Relaxed structures from a DFT study of Co on C's site at the 30° Shockley partial in C (Fd-3m)

They can include metastable forms and reference structures, such as a clean host or a free molecule. Learned potentials proposed many of the starting structures, and made any amorphous part.

The defect in the dipole's cell (C575Co, charge -1), relaxed in r2SCAN:
576
Lattice="13.4648 -12.3769 0.6472 12.7765 12.3769 -0.4994 0 0 10.0687" pbc="T T T"
C 7.861 5.917 -0.173
C 10.814 3.851 -0.056
C 16.62 4.382 -0.079
C 16.611 5.912 -0.087
C 9.335 6.428 -0.102
C 18.056 6.43 -0.129
C 9.355 7.979 -0.075
C 9.401 1.783 -0.025
C 13.772 1.8 0.007
C 10.848 2.31 -0.018
C 15.208 2.321 -0.018
C 15.18 3.86 -0.047
C 12.268 4.367 -0.044
C 12.259 5.908 -0.05
C 13.714 6.421 -0.047
C 13.725 7.96 -0.029
C 10.831 8.485 -0.03
C 15.174 8.47 -0.04
C 10.883 10.03 0.03
C 15.199 10.01 -0.003
C 12.345 10.544 0.044
C 8.115 -0.293 0.132
C 9.507 0.237 0.074
C 8.141 -1.855 0.205
C 6.736 -3.943 0.312
C 6.735 -2.456 0.303
C 5.281 -4.431 0.374
C 19.871 -3.889 0.38
C 3.855 -1.86 0.471
C 3.887 -0.281 0.563
C 2.507 0.251 0.628
C 2.63 1.816 0.744
C 21.633 -1.747 0.754
C 25.887 -0.263 0.772
C 24.469 0.265 0.812
C 4.13 2.318 0.805
C 21.573 -0.216 0.914
C 4.162 3.865 0.863
C 21.671 2.386 0.998
C 21.682 3.909 1.01
C 5.645 4.361 0.977
C 20.234 1.894 1.115
C 8.609 3.842 1.141
C 18.788 4.408 1.108
C 18.783 5.928 1.105
C 7.132 6.442 1.053
C 6.027 -0.437 1.202
C 7.183 1.745 1.155
C 15.946 1.811 1.241
C 8.639 2.295 1.187
C 17.374 2.341 1.195
C 13.003 3.854 1.224
C 17.35 3.877 1.167
C 10.073 4.364 1.182
C 14.45 4.37 1.213
C 10.067 5.911 1.175
C 14.44 5.907 1.206
C 11.532 6.423 1.206
C 15.887 6.421 1.186
C 11.549 7.967 1.229
C 15.892 7.953 1.197
C 13.01 8.479 1.243
C 14.572 -0.256 1.324
C 18.889 -0.21 1.302
C 11.655 0.251 1.329
C 16.003 0.267 1.294
C 11.592 1.795 1.264
C 13.035 2.313 1.255
C 13.049 10.022 1.289
C 14.501 10.537 1.286
C 11.752 -10.542 1.391
C 13.208 -10.028 1.39
C 13.24 -8.485 1.431
C 14.702 -7.974 1.446
C 11.786 -4.376 1.448
C 13.231 -3.86 1.436
C 13.194 -2.318 1.401
C 10.285 -1.816 1.415
C 14.633 -1.8 1.389
C 10.225 -0.272 1.358
C 7.346 0.203 1.351
C 10.351 -7.961 1.472
C 10.353 -6.429 1.48
C 14.712 -6.43 1.462
C 11.799 -5.914 1.459
C 16.176 -5.918 1.491
C 16.168 -4.369 1.477
C 8.885 -3.884 1.494
C 17.633 -3.845 1.513
C 8.859 -2.346 1.463
C 17.592 -2.296 1.464
C 19.018 -1.74 1.541
C 20.225 0.419 1.472
C 19.121 -6.449 1.618
C 7.456 -5.938 1.559
C 7.45 -4.418 1.555
C 6.01 -1.91 1.551
C 20.607 -4.368 1.685
C 4.559 -3.918 1.658
C 4.575 -2.394 1.674
C 22.107 -3.871 1.822
C 4.739 0.213 1.796
C 22.226 -2.32 1.933
C 1.788 -0.271 1.87
C 0.371 0.259 1.909
C 23.681 -1.827 1.981
C 23.762 -0.253 2.066
C 22.382 0.296 2.129
C 4.865 1.766 2.06
C 22.399 1.861 2.208
C 6.386 2.248 2.304
C 6.386 3.824 2.286
C 20.959 4.422 2.292
C 7.862 5.914 2.346
C 19.505 2.446 2.359
C 19.503 3.933 2.352
C 7.861 4.353 2.36
C 16.623 4.381 2.438
C 16.613 5.913 2.43
C 9.335 6.427 2.419
C 18.058 6.43 2.388
C 9.353 7.978 2.442
C 18.118 0.295 2.523
C 9.393 1.781 2.495
C 13.776 1.8 2.523
C 18.093 1.851 2.454
C 10.844 2.307 2.5
C 15.212 2.32 2.499
C 10.812 3.85 2.462
C 15.182 3.859 2.47
C 12.268 4.366 2.474
C 12.26 5.908 2.468
C 13.715 6.421 2.471
C 13.727 7.962 2.489
C 10.833 8.485 2.495
C 15.18 8.473 2.477
C 15.212 10.015 2.514
C 13.915 -10.55 2.636
C 12.455 -1.805 2.648
C 12.401 -0.261 2.595
C 16.725 -0.242 2.577
C 9.466 0.239 2.605
C 13.833 0.257 2.574
C 10.899 10.031 2.563
C 12.351 10.544 2.577
C 11.054 -10.01 2.679
C 15.387 -10.035 2.658
C 11.073 -8.474 2.711
C 15.424 -8.492 2.706
C 12.522 -7.965 2.7
C 12.528 -6.426 2.713
C 13.981 -5.914 2.715
C 9.616 -4.388 2.74
C 13.968 -4.373 2.704
C 11.054 -3.866 2.707
C 15.422 -3.857 2.713
C 11.021 -2.326 2.674
C 15.378 -2.314 2.674
C 8.118 -1.836 2.726
C 16.821 -1.79 2.674
C 8.023 -0.301 2.66
C 16.9 -7.987 2.754
C 8.183 -6.439 2.794
C 16.912 -6.434 2.77
C 9.627 -5.92 2.751
C 18.384 -5.921 2.836
C 18.383 -4.357 2.814
C 6.717 -3.901 2.833
C 6.702 -2.355 2.824
C 5.279 -4.422 2.892
C 19.864 -3.828 2.885
C 19.86 -2.263 2.858
C 3.89 -1.859 2.986
C 21.429 -1.777 3.135
C 3.992 -0.301 3.067
C 2.554 0.246 3.128
C 20.275 0.423 3.171
C 25.88 -0.262 3.306
C 21.595 -0.221 3.336
C 24.462 0.27 3.343
C 2.642 1.811 3.256
C 4.135 2.31 3.317
C 4.165 3.862 3.377
C 20.257 1.898 3.537
C 21.68 2.396 3.496
C 21.686 3.914 3.523
C 5.646 4.359 3.492
C 18.788 4.41 3.635
C 18.783 5.93 3.63
C 7.124 6.447 3.563
C 7.16 1.738 3.682
C 8.631 2.288 3.707
C 17.372 2.343 3.717
C 8.604 3.838 3.659
C 13.003 3.854 3.74
C 17.349 3.879 3.689
C 10.071 4.362 3.7
C 14.449 4.37 3.729
C 10.065 5.91 3.692
C 14.439 5.907 3.723
C 11.531 6.422 3.724
C 15.886 6.421 3.702
C 11.547 7.965 3.747
C 15.891 7.952 3.715
C 14.569 -0.256 3.848
C 18.966 -0.206 3.752
C 11.657 0.251 3.837
C 15.998 0.266 3.82
C 11.593 1.795 3.779
C 15.944 1.812 3.763
C 13.035 2.313 3.77
C 13.011 8.478 3.761
C 13.054 10.022 3.808
C 14.506 10.537 3.803
C 11.751 -10.54 3.914
C 13.208 -10.026 3.912
C 13.24 -8.483 3.95
C 13.192 -2.318 3.918
C 10.285 -1.816 3.925
C 14.632 -1.801 3.907
C 10.231 -0.271 3.864
C 7.27 0.201 3.936
C 10.352 -7.958 3.988
C 14.702 -7.972 3.964
C 10.354 -6.427 3.997
C 14.712 -6.429 3.98
C 11.8 -5.913 3.976
C 16.177 -5.916 4.009
C 11.786 -4.376 3.965
C 16.167 -4.368 3.994
C 8.886 -3.884 4.005
C 13.23 -3.86 3.953
C 17.634 -3.844 4.03
C 8.86 -2.346 3.974
C 17.601 -2.294 3.976
C 19.083 -1.746 4.005
C 19.119 -6.449 4.133
C 7.456 -5.938 4.069
C 7.451 -4.419 4.062
C 20.596 -4.36 4.202
C 4.556 -3.921 4.181
C 4.566 -2.401 4.21
C 5.985 -1.907 4.161
C 22.082 -3.866 4.332
C 22.116 -2.313 4.405
C 1.8 -0.272 4.377
C 4.66 0.219 4.38
C 0.381 0.259 4.416
C 23.617 -1.816 4.467
C 5.971 -0.434 4.525
C 23.698 -0.25 4.589
C 22.255 0.297 4.647
C 4.844 1.775 4.589
C 22.356 1.854 4.723
C 6.378 2.26 4.824
C 6.382 3.828 4.804
C 20.961 4.414 4.808
C 19.536 2.348 4.872
C 19.521 3.893 4.865
C 7.858 4.356 4.875
C 7.857 5.92 4.86
C 16.611 5.914 4.946
C 9.33 6.431 4.932
C 18.056 6.431 4.905
C 18.209 0.299 5.023
C 9.401 1.782 5.009
C 13.771 1.801 5.039
C 18.115 1.833 4.962
C 10.847 2.309 5.016
C 15.207 2.322 5.015
C 10.814 3.851 4.979
C 15.179 3.861 4.986
C 12.268 4.367 4.991
C 16.619 4.385 4.953
C 12.259 5.907 4.985
C 13.714 6.42 4.988
C 9.341 7.984 4.956
C 13.725 7.96 5.006
C 10.82 8.487 5.005
C 15.175 8.47 4.995
C 15.202 10.01 5.033
C 12.391 -0.262 5.112
C 16.761 -0.243 5.078
C 9.506 0.237 5.108
C 13.823 0.257 5.089
C 10.86 10.031 5.062
C 12.337 10.546 5.081
C 13.92 -10.55 5.15
C 11.037 -10.02 5.197
C 15.391 -10.036 5.173
C 11.065 -8.479 5.229
C 15.426 -8.492 5.221
C 12.519 -7.968 5.218
C 12.526 -6.428 5.23
C 13.98 -5.915 5.232
C 13.967 -4.373 5.22
C 11.051 -3.866 5.224
C 15.42 -3.856 5.228
C 11.016 -2.325 5.19
C 15.38 -2.312 5.183
C 8.141 -1.855 5.239
C 12.447 -1.806 5.163
C 16.833 -1.787 5.183
C 8.115 -0.293 5.167
C 16.9 -7.989 5.27
C 8.181 -6.438 5.311
C 16.911 -6.436 5.286
C 9.625 -5.92 5.269
C 9.613 -4.387 5.258
C 18.377 -4.359 5.333
C 6.737 -3.943 5.346
C 6.735 -2.456 5.337
C 18.382 -5.923 5.353
C 5.282 -4.43 5.409
C 19.852 -3.827 5.405
C 19.845 -2.249 5.375
C 3.856 -1.86 5.506
C 3.888 -0.281 5.598
C 21.376 -1.771 5.659
C 2.508 0.251 5.663
C 25.882 -0.263 5.808
C 24.46 0.265 5.846
C 2.63 1.816 5.779
C 4.13 2.318 5.84
C 21.504 -0.221 5.917
C 4.161 3.864 5.898
C 21.666 2.386 6.031
C 21.681 3.909 6.044
C 5.643 4.36 6.011
C 20.228 1.902 6.148
C 18.787 4.411 6.141
C 18.783 5.93 6.139
C 7.12 6.446 6.079
C 6.027 -0.437 6.237
C 7.182 1.745 6.189
C 8.638 2.294 6.22
C 17.369 2.35 6.223
C 8.608 3.841 6.173
C 17.348 3.882 6.197
C 10.071 4.364 6.215
C 14.449 4.37 6.247
C 10.064 5.912 6.207
C 14.44 5.907 6.24
C 11.53 6.424 6.239
C 15.887 6.422 6.22
C 15.893 7.953 6.231
C 18.88 -0.2 6.328
C 15.994 0.271 6.322
C 11.591 1.795 6.298
C 15.941 1.815 6.27
C 13.034 2.313 6.288
C 13.003 3.854 6.258
C 11.543 7.968 6.261
C 13.007 8.479 6.275
C 13.045 10.023 6.32
C 14.5 10.537 6.319
C 11.749 -10.543 6.426
C 13.207 -10.028 6.425
C 13.185 -2.318 6.428
C 10.284 -1.816 6.449
C 14.619 -1.801 6.414
C 10.224 -0.272 6.392
C 14.564 -0.254 6.352
C 7.347 0.202 6.385
C 11.654 0.251 6.363
C 13.239 -8.485 6.466
C 10.349 -7.961 6.507
C 14.701 -7.975 6.481
C 10.352 -6.429 6.514
C 14.71 -6.431 6.496
C 11.798 -5.915 6.493
C 16.173 -5.919 6.526
C 11.784 -4.377 6.481
C 16.16 -4.371 6.51
C 8.885 -3.884 6.529
C 13.227 -3.86 6.468
C 17.622 -3.848 6.546
C 8.859 -2.346 6.497
C 17.575 -2.298 6.486
C 19.041 -1.748 6.503
C 20.208 0.429 6.498
C 7.456 -5.937 6.594
C 7.45 -4.418 6.59
C 6.011 -1.91 6.585
C 19.116 -6.45 6.652
C 20.588 -4.362 6.723
C 4.56 -3.918 6.693
C 4.576 -2.394 6.709
C 4.74 0.213 6.83
C 22.075 -3.869 6.851
C 22.099 -2.325 6.925
C 1.787 -0.271 6.903
C 0.368 0.259 6.941
C 23.613 -1.821 6.977
C 23.737 -0.257 7.089
C 4.865 1.766 7.094
C 22.351 0.272 7.153
C 22.386 1.851 7.238
C 6.385 2.248 7.338
C 6.385 3.824 7.32
C 20.957 4.421 7.326
C 19.498 2.449 7.392
C 19.501 3.935 7.386
C 7.86 4.352 7.389
C 7.86 5.913 7.374
C 9.332 6.429 7.448
C 18.058 6.43 7.423
C 18.091 0.319 7.53
C 9.393 1.781 7.53
C 18.08 1.861 7.473
C 10.844 2.307 7.534
C 15.21 2.322 7.532
C 10.812 3.85 7.496
C 15.181 3.86 7.504
C 12.267 4.367 7.508
C 16.622 4.382 7.471
C 12.259 5.908 7.501
C 16.612 5.913 7.464
C 13.714 6.421 7.504
C 9.346 7.983 7.475
C 13.726 7.962 7.521
C 10.824 8.487 7.52
C 15.179 8.473 7.51
C 15.211 10.015 7.546
C 12.399 -0.261 7.629
C 16.702 -0.234 7.597
C 9.467 0.239 7.639
C 13.83 0.258 7.606
C 13.774 1.801 7.556
C 10.872 10.031 7.573
C 12.338 10.545 7.593
C 13.914 -10.551 7.67
C 11.046 -10.017 7.712
C 15.386 -10.035 7.692
C 11.068 -8.478 7.745
C 15.423 -8.493 7.74
C 12.519 -7.968 7.735
C 12.525 -6.429 7.747
C 13.978 -5.916 7.749
C 13.963 -4.375 7.737
C 11.053 -3.866 7.741
C 15.411 -3.858 7.743
C 11.02 -2.326 7.708
C 15.35 -2.312 7.685
C 12.452 -1.805 7.681
C 16.769 -1.79 7.681
C 8.024 -0.301 7.695
C 16.898 -7.988 7.788
C 8.183 -6.439 7.829
C 16.908 -6.437 7.805
C 9.627 -5.92 7.786
C 9.616 -4.389 7.775
C 8.118 -1.836 7.761
C 18.378 -5.924 7.871
C 5.279 -4.422 7.927
C 18.369 -4.362 7.851
C 6.717 -3.901 7.868
C 19.837 -3.831 7.922
C 6.702 -2.355 7.859
C 19.783 -2.261 7.871
C 3.889 -1.859 8.019
C 3.992 -0.301 8.101
C 21.379 -1.773 8.193
C 2.554 0.246 8.161
C 20.248 0.419 8.201
C 25.874 -0.263 8.332
C 2.641 1.811 8.29
C 21.569 -0.228 8.377
C 24.453 0.267 8.372
C 4.135 2.31 8.352
C 4.164 3.861 8.411
C 21.672 2.389 8.529
C 5.645 4.358 8.526
C 20.246 1.893 8.571
C 21.683 3.91 8.556
C 7.128 6.437 8.59
C 18.893 -0.19 8.734
C 7.16 1.738 8.716
C 8.631 2.289 8.74
C 17.369 2.344 8.749
C 8.604 3.839 8.692
C 17.348 3.878 8.723
C 10.071 4.363 8.732
C 18.787 4.409 8.67
C 10.065 5.911 8.725
C 18.782 5.929 8.665
C 15.885 6.42 8.737
C 15.89 7.951 8.749
C 11.593 1.795 8.814
C 15.941 1.813 8.797
C 13.035 2.313 8.805
C 13.003 3.854 8.774
C 14.449 4.37 8.764
C 14.439 5.907 8.757
C 11.531 6.423 8.755
C 11.547 7.967 8.777
C 13.009 8.478 8.791
C 13.048 10.022 8.833
C 14.503 10.536 8.832
C 11.747 -10.543 8.946
C 13.205 -10.027 8.944
C 14.626 -1.799 8.938
C 18.861 -1.697 8.871
C 10.232 -0.271 8.899
C 14.565 -0.255 8.882
C 11.658 0.251 8.873
C 15.99 0.269 8.852
C 13.238 -8.485 8.983
C 10.35 -7.96 9.022
C 14.7 -7.974 8.998
C 10.353 -6.429 9.032
C 14.71 -6.43 9.014
C 11.799 -5.914 9.011
C 16.172 -5.918 9.043
C 11.785 -4.376 9
C 16.161 -4.369 9.027
C 8.886 -3.884 9.04
C 13.229 -3.86 8.987
C 8.861 -2.346 9.009
C 13.19 -2.318 8.952
C 17.517 -2.282 8.953
C 10.286 -1.816 8.961
C 7.27 0.201 8.97
C 7.456 -5.939 9.103
C 7.451 -4.419 9.097
C 17.618 -3.838 9.057
C 19.118 -6.451 9.167
C 20.599 -4.376 9.243
C 4.555 -3.921 9.215
C 4.565 -2.401 9.244
C 5.984 -1.907 9.196
C 22.093 -3.872 9.373
C 1.799 -0.272 9.409
C 4.659 0.219 9.414
C 0.379 0.258 9.447
C 22.156 -2.322 9.471
C 23.637 -1.817 9.485
C 5.97 -0.434 9.56
C 23.704 -0.251 9.617
C 4.844 1.775 9.623
C 22.262 0.297 9.687
C 22.356 1.852 9.756
C 6.382 3.828 9.839
C 20.96 4.411 9.843
C 6.378 2.26 9.858
C 19.534 2.341 9.908
C 19.521 3.889 9.9
C 7.86 4.355 9.91
C 18.111 1.83 9.998
C 12.394 -0.262 10.148
C 16.755 -0.243 10.114
C 13.825 0.257 10.126
C 18.196 0.299 10.053
C 13.918 -10.551 10.183
C 11.036 -10.02 10.23
C 15.389 -10.037 10.206
C 11.018 -2.325 10.226
C 15.378 -2.31 10.222
Co 20.005 -2.062 10.207
C 12.452 -1.805 10.201
C 16.82 -1.784 10.212
C 11.065 -8.48 10.263
C 15.425 -8.494 10.255
C 12.518 -7.969 10.252
C 16.898 -7.99 10.304
C 8.181 -6.439 10.346
C 12.526 -6.428 10.265
C 16.909 -6.439 10.32
C 9.625 -5.921 10.303
C 13.98 -5.915 10.267
C 9.613 -4.388 10.292
C 13.968 -4.372 10.256
C 11.052 -3.866 10.259
C 15.421 -3.855 10.264
C 18.377 -5.925 10.386
C 18.387 -4.357 10.368
